crystal & space group & system & method & remark & result \\
\hline
aqueous cleavage of the Si-H bond of Si(SiH3)(CH3)(OH)-H (a cluster model of silicon with carbon) by HF & - & 3 extra explicit H2O, [etchant] = 1 M, associative pathway & ωB97M-V/C-PCM//B3LYP-D4 & this method missed its lab check & ΔG‡ at 25 °C (maximum rise in G from the reactants or any prior minimum) 77.3 kJ mol⁻¹; lg(k/s⁻¹) per bond from Eyring theory at 25 °C and c(etchant) = 1 mol/L -0.7 \\
ZnO (P63mc) with Hf on 2.08% of the Zn sites (8.8×10²⁰ cm⁻³) & - & periodic array of neutral dopants, at the undoped r2SCAN lattice, no spin-orbit coupling & TASK on r2SCAN geometries & the same calculation in HSE06 missed its lab check & calculated host band gap change from the same number of free electrons alone (jellium countercharge, no dopant atoms) -0.093 eV; shift of the absorption edge to higher energy in the dopant-free host with the same number of extra electrons in jellium 1.509 eV; optical mass m$_{opt}$ with the donors replaced by host atoms and jellium at the same free-electron count 0.503 m_e; bare plasma frequency ω$_{p}$ of the dopant-free host with equally many electrons in jellium 2.20 eV \\
aluminum nitride (AlN) & P6$_{3}$mc, hexagonal & Sn substituting for N at a prismatic stacking fault (PSF) on (11$\bar{2}$0), R = 1/2[1$\bar{1}$01], q = -1 & PBEsol on r2SCAN geometries & not checked against measurements & E$_{seg}$ at the site nearest the fault plane, negative for binding -1.915 eV \\
amorphous In-Ga-Zn-O (In:Ga:Zn = 5:1:3) & - & O atom (bonded to 1 In, 1 Ga and 2 Zn at 1.87 to 2.31 Å), sample 4, generated by quenching, no defect introduced & r2SCAN with semicore states & such values missed their lab check; a learned potential made the glass & C_Q (e²qQ/h) of ¹⁷O 3.73 MHz \\
amorphous In-Ga-Zn oxide (In:Ga:Zn = 5:1:6) & - & O atom (bonded to 2 In and 2 Zn; 2.73 Å from the defect) at an O vacancy holding one H (charge -1; as H on metal; the missing O was bonded to 2 In and 2 Zn; nearest metals Zn at 1.8 Å, In at 2.0 Å, Zn at 2.3 Å, In at 2.7 Å and In at 3.7 Å) & LAK on r2SCAN geometries & such values missed their lab check; a learned potential made the glass; it may ionize in a larger cell; metals trap two of the electrons, and in HSE06 such forms are almost never as stable as charge +1 & C_Q (e²qQ/h) of ¹⁷O -1.71 MHz \\
reaction cyclo[CH2CH2CHCHCH]* → CpH* + H* on Si-terminated IrSi(011) (axes b < a < c) & - & - & harmonic transition-state theory on r2SCAN+rVV10//rev-vdW-DF2 & the same calculation in rev-vdW-DF2 missed its lab check on barriers & log10 of the rate constant of the forward reaction in s⁻¹ at 200 °C 2.9; log10 of the rate constant of the forward reaction in s⁻¹ at 300 °C 4.7; log10 of the rate constant of the forward reaction in s⁻¹ at 400 °C 5.9; log10 of the reverse rate coefficient in s⁻¹ per surface site at 300 °C, for unit coverages of the reacting species 3.1 \\
gaseous Ga(SiH3)3 & - & name: tris(silyl)gallium & ωB97M-V without VV10//ωB97X-D3(BJ) & - & dipole moment 0.09 D \\
FE Hf$_{0.5}$Zr$_{0.5}$O$_{2}$(111) (Pca2_1) between (111)-oriented rhodium plates with no voltage across them & - & 6 cation planes thick, ordered alloy, fcc Rh strained to fit the film, abrupt single-domain model, polarization counted from cubic fluorite, polarized from bottom to top, with one O vacancy just under cation plane 3 from the bottom (by its place in the cubic fluorite), on a site that is fourfold in the bulk, one per 45 Å², neutral cell & r2SCAN+rVV10 & not checked against measurements & ΔE$_{vac}$ (ref. O$_{2}$, 0 K, uncorrected) 6.55 eV; Bader electron transfer from the defect to the bottom electrode atoms 0.13; Bader electron transfer from the defect to the top electrode atoms 0.10 \\
amorphous InGaZnO4 (cooled at 3 K/ps) & - & O atom (neighbours Ga at 1.82 Å (which has 4 O), Ga at 1.84 Å (4 O), In at 2.23 Å (6 O); 2.35 Å from the defect) at interstitial H (charge -1; as H on metal; nearest metals Ga at 1.6 Å, Zn at 2.0 Å, Ga at 2.7 Å, Ga at 2.8 Å and Zn at 3.0 Å) & HSE06 ΔSCF on r2SCAN geometries & not checked against measurements; a learned potential made the glass; usually not the lowest form at this charge; without the cell's charged background, about 0.2 eV higher per unit of positive charge & E$_{B}$(O 1s) − ⟨E$_{B}$(O 1s, defect-free film)⟩ 0.00 eV \\
adsorbate-free CoSi$_{2}$(111) cut to expose an intact Si-Co-Si sandwich layer & - & O atom (bonded to N, and to Si of the surface) of intact adsorbed Co(CO)3(NO), 0.91 nm⁻² coverage & r2SCAN+rVV10 & at best metastable, as a reacted form is lower & bond distance R(O–N) 1.44 Å; bond length between adsorbate O and surface Si 1.76 Å; z coordinate relative to the highest non-hydrogen atom of the slab without adsorbate 1.5 Å \\
cubic diamond (C) & - & Au hopping between interstitial positions, path: the lowest for long-range travel, charge -1 & hybrid DFT (HSE06) & the same calculation in r2SCAN missed its lab check & ΔV$_{m}$ (> 0 if the migration barrier rises under compression) 1.1 Å³; minimum ∂E$_{m}$/∂ε$_{biax}$ over orientations, (001) plane, tensile strain positive -108 meV/%; maximum ∂E$_{m}$/∂ε$_{biax}$ over orientations, (001) plane, tensile strain positive -8 meV/%; min. dE_m/dε over orientations (uniaxial stress ∥ [110], tensile ε > 0) -437 meV/%; maximum strain derivative of the migration barrier over orientations, uniaxial stress along [110] (tensile strain positive) 379 meV/% \\
CO2 adsorbed on Hf/N-terminated HfN(100) & - & - & rev-vdW-DF2 & the program warned about an electronic state & ΔZPE of adsorption 0 eV; sum of net atomic Bader charges over the adsorbate -1.16 e; ΔΦ$_{ads}$ at an area of 1.03 nm² per adsorbate 0.73 eV; upper end of the adsorbate's harmonic vibrational spectrum 1530 cm-1 \\
Al & Fm-3m & in biaxial tension in (110), equal strains in the plane, free along its normal & DFT (r2SCAN) & - & ε$_{zz}$ at ε$_{xx}$ = ε$_{yy}$ = 12% -5.9 % \\
Si(NH$_{2}$)$_{3}$-NHSi(NH$_{2}$)$_{3}$ + H$_{3}$O⁺ acid hydrolysis reaction in water (Si–N cleavage, silicon nitride cluster model) & - & 3 extra explicit H2O, [etchant] = 1 M, associative pathway & PBE0-D3(BJ)/SMD//B3LYP-D4 & this method missed its lab check & G$_{rel}$ of the reactant complex (RC) at 25 °C, with the infinitely separated reactants set to zero -54.1 kJ mol⁻¹; relative Gibbs energy of TS1 (Si-O formation, 25 °C, separated reactants taken as zero) -16.3 kJ mol⁻¹; relative Gibbs energy of intermediate 1 (adduct, 25 °C, separated reactants = 0) -42.9 kJ mol⁻¹; second-intermediate free energy referenced to the free reactants (adduct, 25 °C) -64.8 kJ mol⁻¹; ΔG(separated reactants → H-transfer TS3) at 25 °C -61.4 kJ mol⁻¹; relative Gibbs energy of intermediate 3 (adduct, 25 °C, separated reactants = 0) -96.9 kJ mol⁻¹ \\
third intermediate in the aqueous cleavage of the Si-Si bond of SiF-Si across the dimer of a nine-atom cage cut from Si(100) and capped with H (a cluster model of silicon) by F⁻ & - & 3 further explicit waters, etchant at 1 mol/L, associative path; at this point: with the bond broken and a new group on the center & B3LYP-D4/C-PCM & - & Si–Si_LG distance (LG: leaving group) 4.528 Å; length of the new Si-O bond 2.118 Å; angle between the newly formed bond and the leaving-group bond 45 ° \\
reaction SiCl$_{2}$(g) + e⁻ → SiCl⁺(g) + Cl(g) + 2e⁻ & - & - & B2GP-PLYP-D3(BJ)//ωB97X-D3(BJ) & not checked against measurements & thermodynamic threshold (T = 0 K) 11.66 eV \\